DFT results

crystal  case  functional  remark  result
bare Ru(0001)  reaction Ni(CO)4 → Ni(CO)3* + CO* (dissociative adsorption), 1.01 nm² cell  RPBE//r2SCAN+rVV10  not checked against measurements  reaction energy for the lowest-energy site found, from separated reactants to product -2.68 eV
decomposition of adsorbed CHNH to adsorbed CH and adsorbed NH on Si/Ti-terminated Ti5Si3(0001)  -  RPBE//rev-vdW-DF2  not checked against measurements; its magnetic state may differ from rev-vdW-DF2's; the program warned about an electronic state  reaction energy E_rxn, non-interacting separate adsorbates -1.08 eV
amorphous HfO2 film surface with an areal OH density of 6.7/nm²  reaction O-[C4H12NSi]* + Hf(NEtMe)4 → O-Hf(NEtMe)3* + [C4H12NSi]NEtMe (Hf(NEtMe)4 = tetrakis(ethylmethylamido)hafnium) at a full inhibitor layer of bis(dimethylamino)dimethylsilane (bound by SiMe2(NMe2)2 + H* → SiC4H12N* + C2H7N; 1.7 per nm²), less one molecule per cell,, 1.19 nm² cell  rev-vdW-DF2//r2SCAN+rVV10  not checked against measurements; one patch of a glass that a learned potential made  E(adsorbed products) − E(separated reactants) -0.33 eV; overall reaction energy, separated reactants to separated products -0.19 eV
reaction Al(C2H5)2(Cp)* → Al(C2H5)(Cp)* + C2H5* on Al/Sc-terminated Al3Sc(111)  -  optB88-vdW//rev-vdW-DF2  this method puts whole depositions too far uphill  reaction energy E_rxn, non-interacting separate adsorbates -0.12 eV
loss of one hydrogen atom from CH3* to give CH2* + H* on Mo(110) precovered with CH3 at 7.1 per nm²  1.12 nm² cell  r2SCAN+rVV10//rev-vdW-DF2  not checked against measurements; the layer rearranges into a higher form than its reference, and a lower one may exist  reaction energy E_rxn, non-interacting separate adsorbates -0.47 eV
amorphous Si3N4 with 4.3 NH2 and 4.3 NH per nm²  reaction N-H* + MoCl5 → N-MoCl4* + HCl at a full inhibitor layer of butylamine (bound by BuNH2 → C4H11N*; 1.7 per nm²), 1.16 nm² cell  r2SCAN+rVV10  not checked against measurements; its edge-sharing tetrahedra may be unusually reactive; one patch of a glass that a learned potential made; the separated products may be too high; the slab has a lower form  overall reaction energy, separated reactants to separated products -1.41 eV
cyclo[CH(SiH3)CHCHCHCH](ads) → Cp(ads) + SiH3(ads) on the Si-terminated (111) surface of C54-TiSi2  -  r2SCAN+rVV10//rev-vdW-DF2  not checked against measurements; the surface itself rearranges  reaction energy E_rxn, non-interacting separate adsorbates -0.48 eV
Cu2O(100) with 5.6 bridging OH/nm² (model of native copper oxide)  reaction [C2H3O2]* + Ru(EtCp)2 → EtCp* + [C2H3O2]Ru(EtCp)* (Ru(EtCp)2 = bis(ethylcyclopentadienyl)ruthenium) at a full inhibitor layer of acetic acid (bound by AcOH + OH* → C2H3O2* + H2O; 5.6 per nm²), less one molecule per cell,, 1.43 nm² cell  rev-vdW-DF2//r2SCAN+rVV10  not checked against measurements  E(adsorbed products) − E(separated reactants) 2.45 eV
*HCO → *CH + *O on the Al/Ir-terminated IrAl(110) facet  -  r2SCAN+rVV10//rev-vdW-DF2  not checked against measurements  reaction energy E_rxn, non-interacting separate adsorbates -0.04 eV
Si(100) (2×1) reconstructed surface with every dimer atom capped by one H  reaction PCl3 → PCl2* + Cl*, 1.18 nm² cell  rev-vdW-DF2//r2SCAN+rVV10  not checked against measurements  ΔE_rxn (separated reactants → adsorbed products, surface annealed) -0.89 eV
Ti(0001) bearing 0.8 terrace I per nm²  etch step *TiI + *I → TiI2(g) (the Ti is an adatom, and takes I from the terrace), 1.19 nm² cell  rev-vdW-DF2//r2SCAN+rVV10  not checked against measurements; its electronic state is in doubt; r2SCAN+rVV10's magnetism here may be an artefact  surface reaction energy before product desorption -0.01 eV
amorphous SiO2 film surface with an areal OH density of 4.1/nm²  reaction O-H* + Hf(NMe2)4 → O-Hf(NMe2)3* + HNMe2 (Hf(NMe2)4 = tetrakis(dimethylamido)hafnium) at a full inhibitor layer of trimethoxy(phenyl)silane (bound by SiPh(OMe)3 + H* → SiC8H11O2* + CH4O; 2.1 per nm²), less one molecule per cell,, 1.45 nm² cell  r2SCAN+rVV10  not checked against measurements; one patch of a glass that a learned potential made; the reference layer relaxed to a lower form; the slab has a lower form  E(adsorbed products) − E(separated reactants) -2.25 eV; overall reaction energy, separated reactants to separated products -1.53 eV